Task: estimate the DFT (LDA) result for neutral v_In (site 1 of 2) in trigonal InGa2PAs2 in No. 156 (36-atom simulation cell) (remark: doubtful).
Answer: total magnetization of the cell 0.000 μ_B and largest atomic spin magnetic moment 0.000 μ_B

Task: estimate the DFT-HSE06 result for trigonal cadmium gallium hafnium oxide CdGa2HfO6(10-10) surface in No. 164 (d_slab = 8.9 Å).
Answer: calculated direct band gap 2.881 eV

Task: estimate the DFT-PBEsol result for Ge_In in tetragonal Au2InAl3 intermetallic in No. 115 (on 1 of 4 sublattice sites).
Answer: substitutional energy 0.3 eV

Q: What does r2SCAN+SOC give for I_Se (site 2 of 4) in trigonal Ta2WSe4Te2 in No. 156 (on 1 of 16 sublattice sites) (remark: doubtful: it includes the strain energy of another functional's geometry)?
A: The substitutional energy is 0.2 eV.

Q: What does DFT-r2SCAN give for N_O (site 1 of 2) in tetragonal niobium oxide Nb4O5 in No. 137 (on 1 of 20 sublattice sites)?
A: The unit cell dimension a is 6.656 Å, the unit-cell parameter c is 4.807 Å, the average nearest-neighbor distance at the 4-coordinate dopant site is 2.133 Å and the change in average atomic volume is -0.239 %.

Q: What does DFT-PBEsol give for monoclinic Hf3ZrCo4Zn2 intermetallic in No. 5 (remark: doubtful: it relaxed to a cell whose proportions differ from the given one's by over 8%)?
A: The ΔE_f is -0.4 eV/atom.

Q: What does DFT-r2SCAN give for monoclinic indium vanadium oxide In2V2O7(110) surface in No. 12 (d_slab = 10.3 Å)?
A: The electron affinity χ is 4.6 eV.

Task: estimate the DFT-r2SCAN result for rhombohedral titanium nitride Ti3N(10-10) surface in No. 167 (d_slab = 5.9 Å).
Answer: density of states within about 0.2 eV of the Fermi energy 1.018 states/eV per atom

Task: estimate the DFT-r2SCAN result for cubic Pr3Tl intermetallic in No. 221.
Answer: density of states within about 0.4 eV of the Fermi energy 1.768 states/eV per atom, spin polarization ratio near the Fermi energy 67.40 % and largest atomic spin magnetic moment 2.618 μ_B

Task: estimate the DFT-r2SCAN result for tetragonal RuPt4Pd intermetallic in No. 123.
Answer: ΔE_f 0.0 eV/atom

Q: What does DFT-HSE06 give for rhombohedral rubidium potassium beryllium arsenide Rb2K2BeAs2(11-20) surface in No. 166 (d_slab = 5.7 Å)?
A: The calculated direct band gap is 0.904 eV.

Task: estimate the LDA+SOC result for a two-dimensional crystal of monoclinic SbSe2 in No. 12 (1 ML).
Answer: E_vac − E_VBM 5.2 eV